{"compound": "PbGe4SeTe4", "space_group": "I4/mmm", "method": "HISS", "calculated Eg (direct) [eV]": 0.774, "direction-averaged hole mass mh (harmonic mean) [m₀]": 0.062}
{"compound": "MoGaO4F", "space_group": "P4/nmm", "method": "DFT-PBEsol", "calculated Eg (direct) [eV]": 3.086}